Computed values

With SCAN, we obtain for a sheet of AlTe a calculated band gap of 1.76 eV.
Experimentally, bulk GaN (sphalerite, F-43m) has a band gap of 3.27 eV. With PBE0@PBE, we obtain for the zinc-blende GaN(110) surface (9.7 Å thick) a calculated band gap of 3.31 eV.
Calculations on InAl2As3 (P3m1) with PBE yield a calculated band gap of 0.85 eV.
Experiment gives bulk TiO2 (phase not stated) a band gap of 3.03 eV (0 K, direct). Calculations on the (010) surface of TiO2 (Pnma) (5.7 Å film) with PBEsol yield a calculated band gap of 3.34 eV.
Experimentally, MnSe (NaCl type, Fm-3m) has a band gap of 2.5 eV. With HSE06, we obtain for MnSe (Fm-3m) a calculated band gap of 0.00 eV.
With PBEsol, we obtain for As2CoKMn (I-4m2) a calculated band gap of 0.00 eV.
Calculations on B2FeMn (Pmn21) with PBEsol yield a calculated band gap of 0.00 eV.
Experiment gives bulk YN (Fm-3m) a band gap of 1.5 eV. With HSE06, we obtain for the (110) surface of rock-salt YN (Fm-3m) (10.3 Å film) a calculated band gap of 1.52 eV.
Calculations on As4Ga2In3Sb (Imm2) with PBE yield a calculated band gap of 0.00 eV.
With LDA, we obtain for MnS (Fm-3m) (remark: not the ground state) a calculated band gap of 0.00 eV.
Calculations on Mg3Cd2Be2ZnS8 (P2) with HSE06@PBE yield a calculated band gap of 3.65 eV.
Calculations on the ordered Ge0.5Si0.5O2(001) surface (P21) (21.1 Å thick) with revPBE+D3(BJ) yield a calculated band gap of 3.02 eV.
With PBE, we obtain for the (100) surface of Ga4AlAs4Sb (Imm2) (4.1 Å film) a calculated band gap of 0.99 eV.
With GLLB-SC, we obtain for a 2D slab of GaTe a calculated band gap of 2.25 eV.
Calculations on the (010) surface of γ-Y2Si2O7 (P21/c) (10.8 Å film) with HSE06@PBE yield a calculated band gap of 5.84 eV.
Calculations on BaHfO6SrTi (Pmm2) with r2SCAN yield a calculated band gap of 3.00 eV.